Compound  Symmetry  Method  Result
Sr2CaPt7B2  R-3m  r2SCAN  avg. Bader charge (Sr) 1.37 e; avg. Bader charge (Ca) 1.45 e; avg. Bader charge (Pt) -0.70 e; avg. Bader charge (B) 0.36 e
Al5Se8  F-43m  r2SCAN  avg. Bader charge (Al) 2.23 e; avg. Bader charge (Se) -1.39 e
GaAsO3  Pcca  r2SCAN  avg. Bader charge (Ga) 1.98 e; avg. Bader charge (As) 1.84 e; avg. Bader charge (O) -1.27 e
ZrPd2Zn  Pmmn  r2SCAN  avg. Bader charge (Zr) 1.70 e; avg. Bader charge (Pd) -0.88 e; avg. Bader charge (Zn) 0.05 e
Cs2CuAsO4  P21/m  r2SCAN  avg. Bader charge (Cs) 0.87 e; avg. Bader charge (Cu) 0.57 e; avg. Bader charge (As) 2.73 e; avg. Bader charge (O) -1.26 e
PbFeNpO6  P-31c  r²SCAN+U  avg. Bader charge (Pb) 1.56 e; avg. Bader charge (Fe) 1.92 e; avg. Bader charge (Np) 2.92 e; avg. Bader charge (O) -1.07 e
B2F4  P21/c  r²SCAN+rVV10  avg. Bader charge (B) 1.68 e; avg. Bader charge (F) -0.84 e
MoCoGa  I4mm  r2SCAN  avg. Bader charge (Mo) 0.37 e; avg. Bader charge (Co) -0.38 e; avg. Bader charge (Ga) 0.01 e
VCuSi  Pnma  r2SCAN  avg. Bader charge (V) 1.01 e; avg. Bader charge (Cu) -0.41 e; avg. Bader charge (Si) -0.60 e
KVP2S7  C2  r2SCAN  avg. Bader charge (K) 0.89 e; avg. Bader charge (V) 1.55 e; avg. Bader charge (P) 1.60 e; avg. Bader charge (S) -0.80 e
Y5Zr  Amm2  r2SCAN  avg. Bader charge (Y) 0.43 e; avg. Bader charge (Zr) -1.85 e
C16H10F8I2O3S  P-1  r²SCAN+rVV10  avg. Bader charge (C) 0.35 e; avg. Bader charge (H) 0.18 e; avg. Bader charge (O) -1.24 e; avg. Bader charge (S) 1.18 e; avg. Bader charge (I) 0.27 e; avg. Bader charge (F) -0.68 e
K2CaInSb2  Ibam  r²SCAN+rVV10  avg. Bader charge (K) 0.76 e; avg. Bader charge (Ca) 1.34 e; avg. Bader charge (In) 0.15 e; avg. Bader charge (Sb) -1.50 e
ZrPd8Cu2  C2/m  r2SCAN  avg. Bader charge (Zr) 1.84 e; avg. Bader charge (Pd) -0.29 e; avg. Bader charge (Cu) 0.25 e
Mn2FeAl  P4mm  r2SCAN  avg. Bader charge (Mn) -0.07 e; avg. Bader charge (Fe) -0.55 e; avg. Bader charge (Al) 0.68 e
cubic YOF  F-43m  r2SCAN  avg. Bader charge (Y) 2.31 e; avg. Bader charge (O) -1.45 e; avg. Bader charge (F) -0.86 e
HP-(VO)2P2O7  -  r²SCAN+U  avg. Bader charge (V) 2.22 e; avg. Bader charge (P) 3.91 e; avg. Bader charge (O) -1.36 e
La5Mg4Cu  P4/mmm  r2SCAN  avg. Bader charge (La) 0.74 e; avg. Bader charge (Mg) -0.57 e; avg. Bader charge (Cu) -1.43 e
Y2MnPt9  P4/mmm  r2SCAN  avg. Bader charge (Y) 1.80 e; avg. Bader charge (Mn) 1.13 e; avg. Bader charge (Pt) -0.52 e
Hf2IrPd  C2/m  r2SCAN  avg. Bader charge (Hf) 1.71 e; avg. Bader charge (Ir) -1.96 e; avg. Bader charge (Pd) -1.45 e
CaCuCrTe3  P21/m  r²SCAN+rVV10  avg. Bader charge (Ca) 1.46 e; avg. Bader charge (Cu) 0.09 e; avg. Bader charge (Cr) 1.05 e; avg. Bader charge (Te) -0.87 e
Heusler HoCu2In  -  r2SCAN  avg. Bader charge (Ho) 1.46 e; avg. Bader charge (Cu) -0.63 e; avg. Bader charge (In) -0.21 e
ordered Hf0.5Ti0.5In  P4/mmm  r2SCAN  avg. Bader charge (Hf) 0.82 e; avg. Bader charge (Ti) 0.85 e; avg. Bader charge (In) -0.83 e
Fr2PoBr4Cl2  I4/mmm  r²SCAN+rVV10  avg. Bader charge (Fr) 0.87 e; avg. Bader charge (Po) 1.76 e; avg. Bader charge (Br) -0.56 e; avg. Bader charge (Cl) -0.64 e
CsICl4  C2/c  r²SCAN+rVV10  avg. Bader charge (Cs) 0.88 e; avg. Bader charge (I) 1.15 e; avg. Bader charge (Cl) -0.51 e
Hf2TiNiIr2Al3  Amm2  r2SCAN  avg. Bader charge (Hf) 1.63 e; avg. Bader charge (Ti) 1.48 e; avg. Bader charge (Ni) -3.06 e; avg. Bader charge (Ir) -2.98 e; avg. Bader charge (Al) 1.42 e
MgNiAl2  Pnma  r2SCAN  avg. Bader charge (Mg) 1.58 e; avg. Bader charge (Ni) -3.62 e; avg. Bader charge (Al) 1.02 e
SrMg2Au4  I4/mmm  r2SCAN  avg. Bader charge (Sr) 1.45 e; avg. Bader charge (Mg) 1.57 e; avg. Bader charge (Au) -1.15 e
Rb2Co2NpS4  C2/m  r2SCAN  avg. Bader charge (Rb) 0.81 e; avg. Bader charge (Co) 0.67 e; avg. Bader charge (Np) 1.86 e; avg. Bader charge (S) -1.20 e
Ti4InBi  Cmmm  r2SCAN  avg. Bader charge (Ti) 0.57 e; avg. Bader charge (In) -1.06 e; avg. Bader charge (Bi) -1.21 e
RbLi3(NO3)4  R32  r2SCAN  avg. Bader charge (Rb) 0.89 e; avg. Bader charge (Li) 0.93 e; avg. Bader charge (N) 0.90 e; avg. Bader charge (O) -0.61 e
Rh2O3  Pbcn  r2SCAN  avg. Bader charge (Rh) 1.37 e; avg. Bader charge (O) -0.91 e